* MgNi$_{5}$, film, in (010) orientation,, ca. 11 Å thick, outermost nickel exchanged for gold: HSE06 magnetization M 0.3 μ_B/atom
* Cd4FeOSe4 (I-4), (100) surface, 9.1 Å film: r2SCAN magnetization M 0.4 μ_B/atom
* Pu2Rh2In (P4/mbm): PBEsol magnetization M 2.0 μ_B/atom
* Ti$_{2}$Ag$_{3}$ (P4/nmm): r2SCAN magnetization M 0.1 μ_B/atom
* MoWCoNi$_{4}$Cu (I4mm): PBEsol magnetization M 0.3 μ_B/atom
* Hf$_{2}$Co$_{4}$Ga$_{3}$ (C2/m): r2SCAN magnetization M 0.4 μ_B/atom
* AgNi$_{2}$GaF$_{8}$ (Cmmm): HSE06 magnetization M 0.3 μ_B/atom
* GdGa$_{2}$ (11$\bar{2}$0) surface (P6/mmm), t$_{film}$ = 4.2 Å: HSE06 magnetization M 2.5 μ_B/atom
* Fe$_{2}$PtAu, film, in (110) orientation,, ca. 8 Å thick, outermost gold exchanged for copper: PBEsol magnetization M 1.6 μ_B/atom
* Co2Ni3Al2 (C2/m), (100) surface, 3.7 Å film: HSE06 (remark: doubtful: the cells may be in different spin or electronic states, so their differences needn't come from the stated change) magnetization M 0.8 μ_B/atom
* MnPt$_{2}$Sn$_{4}$ (0001) surface (R$\bar{3}$m), t$_{film}$ = 9.1 Å: PBEsol magnetization M 0.5 μ_B/atom
* RhCo (P4/mmm), (110) surface, 9.2 Å film: LDA magnetization M 1.0 μ_B/atom
* FeCo$_{7}$ (11$\bar{2}$0) surface (P$\bar{6}$m2), t$_{film}$ = 3.7 Å: r2SCAN magnetization M 2.1 μ_B/atom
* CoPd$_{4}$Al$_{5}$ (P4/mmm): r2SCAN magnetization M 0.1 μ_B/atom
* V2FePt6 (P-62m), (10-10) surface, 6.4 Å film: HSE06 (remark: not the ground state) magnetization M 1.0 μ_B/atom
* SrZn$_{2}$, film, in (10$\bar{1}$1) orientation,, ca. 14 Å thick, outermost strontium exchanged for europium: PBEsol magnetization M 1.0 μ_B/atom
* MoRhCo$_{2}$ (11$\bar{2}$0) surface (P3m1), t$_{film}$ = 4.0 Å: SOGGA magnetization M 1.0 μ_B/atom
* Cu$_{2}$NiO$_{3}$ (010) surface (Pmmn), t$_{film}$ = 9.3 Å: r2SCAN (remark: not the ground state; doubtful) magnetization M 0.5 μ_B/atom
* Fe$_{2}$CoNi$_{4}$ (110) surface (I4/mmm), t$_{film}$ = 3.5 Å: r2SCAN magnetization M 1.6 μ_B/atom
* CoIn$_{2}$ (100) surface (Fddd), t$_{film}$ = 6.4 Å: HSE06 magnetization M 0.6 μ_B/atom
* H<sub>6</sub>K<sub>2</sub>Mn (Fm-3m, No. 225), (110) facet, 11.4 Å film: r2SCAN magnetization M 0.3 μ_B/atom
* CoOsF$_{6}$ (R$\bar{3}$): PBEsol magnetization M 0.6 μ_B/atom
* CmCl3 (P63/m), (10-10) surface, 12.7 Å film: HSE12 magnetization M 1.8 μ_B/atom
* Ru3CoNi2 (Cm), (010) surface, 5.2 Å film: r2SCAN magnetization M 0.7 μ_B/atom